Ba₄MgZr₅O₁₅ (Cmmm); MACE-MPA-0 (machine-learned potential); lowest optical phonon at the zone centre (negative if imaginary): -214.4 cm⁻¹
hcp Ru (P63/mmc), +2% biaxial strain in the (0001) plane, other dimensions held; DFT (PBEsol); lowest optical phonon at the zone centre (negative if imaginary): 198.5 cm⁻¹
HfTaSe₄ (P2/m), +2.4% isotropic strain within the (100) plane; PBE+D3(BJ); lowest optical phonon at the zone centre (negative if imaginary): 71.46 cm⁻¹
indium monoantimonide (P6₃mc), fixed GaSb cell; r2SCAN meta-GGA; lowest optical phonon at the zone centre (negative if imaginary): -28.51 cm⁻¹
Na2La2Zr3O10 (I4/mmm); DFT (PBEsol); lowest optical phonon at the zone centre (negative if imaginary): -149.3 cm⁻¹
ordered Ga₀.₂Al₀.₈P (R3m); PET-OMat-S (machine-learned potential); lowest optical phonon at the zone centre (negative if imaginary): 65.21 cm⁻¹
cubic lead(II) titanate; r2SCAN meta-GGA; lowest optical phonon at the zone centre (negative if imaginary): -170.4 cm⁻¹; mean electronic relative permittivity: 7.586; long-wavelength refractive index (mean over directions): 2.754; birefringence (extraordinary less ordinary index): 0.000; vs measured: PbTiO3 (P4mm): electronic permittivity = 7 (300 K); PbTiO3 (tetragonal, P4mm): refractive index = 2.75 (at 589 nm)
ordered Al₀.₅Ga₀.₅N (P3m1); PET-OMat-S (machine-learned potential); lowest optical phonon at the zone centre (negative if imaginary): 183.9 cm⁻¹
NiAg3 (P4/mmm), -1% uniaxial strain along [110]; MACE-MPA-0 (machine-learned potential); lowest optical phonon at the zone centre (negative if imaginary): 76.27 cm⁻¹
molybdenum mononitride (P6₃mc); DFT (PBE); lowest optical phonon at the zone centre (negative if imaginary): 94.49 cm⁻¹
NaGa₄ (I4/mmm), uniaxial [001] strain of +1%; AM05; lowest optical phonon at the zone centre (negative if imaginary): 56.12 cm⁻¹
YInGa₂O₆ (R32); SevenNet-0 (machine-learned potential); lowest optical phonon at the zone centre (negative if imaginary): -155.5 cm⁻¹